First-principles data

| Formula | Space group | Case | Method | Remark | γ (relative to bulk and molecular H2) [J/m²] |
|---|---|---|---|---|---|
| diamond-cubic germanium (1 1 1) surface | - | 9.8 Å film, hydrogen-capped | SevenNet-l3i5 (machine-learned potential) | - | 0.348 |
| SiGe (0 0 1) surface | Pnma | 6.8 Å film, hydrogen-capped | rev-vdW-DF2 | doubtful: it includes the strain energy of another functional's geometry | 0.342 |
| 3C-SiC | F-43m | (110) surface, 6.2 Å film, hydrogen-capped | PBEsol | - | -0.040 |